First-principles data

Al3 As3 Ga1 Sb1 in P3m1; PBEsol; lowest zone-center optical phonon frequency (negative if imaginary): 43.95 cm^-1
magnesium beryllium zinc telluride MgBe₂Zn₃Te₆ in P3m1; SevenNet-l3i5 (machine-learned potential); lowest zone-center optical phonon frequency (negative if imaginary): 24.75 cm^-1